compound & symmetry & system & method & remark & work function [eV] \\
\hline
Hf$_2$Ru(101) & P4/mmm, No. 123 & t$_{film}$ = 12.3 Å & optPBE-vdW & - & 4.05 \\
IrNi3 & P4/mmm & (110) surface, 11.0 Å film & r2SCAN+rVV10 & - & 5.16 \\
Ba$_6$O$_5$F(010) & C2/m, No. 12 & t$_{film}$ = 17.4 Å & optB88-vdW & - & 0.45 \\
Rh$_2$B & - & (001) thin film, slab thickness of about 8 Å & DFT (PBEsol) & - & 5.16 \\
Ti$_2$NbRu$_6$Al$_3$(10$\bar{1}$0) & P$\bar{3}$m1, No. 164 & t$_{film}$ = 7.4 Å & DFT (PBEsol) & - & 4.23 \\
AuIn & - & (001) film, about 13 Å thick, with Sn for the outermost In & hybrid DFT (HSE06) & - & 4.46 \\
CaZnIn$_4$ & - & (110) thin film, ~13 Å thick, indexed on the ordered crystal's axes, outermost Ca replaced by Mg & hybrid DFT (HSE06) & - & 4.01 \\
Sc$_2$Mn$_2$Ga$_2$C(100) & C2/m, No. 12 & t$_{film}$ = 13.0 Å & hybrid DFT (HSE06) & doubtful & 3.92 \\
Nb$_3$Mo$_2$Ru(010) & Cmmm, No. 65 & t$_{film}$ = 20.2 Å & hybrid DFT (HSE06) & - & 4.33 \\
V$_3$Cu(010) & Cmmm, No. 65 & t$_{film}$ = 7.8 Å & hybrid DFT (HSE06) & - & 4.44 \\
Hf5Zn & Cmmm & (010) surface, 19.4 Å film & hybrid DFT (HSE06) & - & 3.59 \\
W3RuIr2 & P4/mmm & (101) surface, 5.4 Å film & vdW-DF-C09 & - & 4.29 \\